ZnTe, (10-10) film, about 7 Å thick, with Se for the outermost Te | HSE06 | electron affinity: 3.39 eV
CsAgCl2 (Cmcm), (001) surface, 11.6 Å film | RPBE+D3(BJ) | electron affinity: 2.50 eV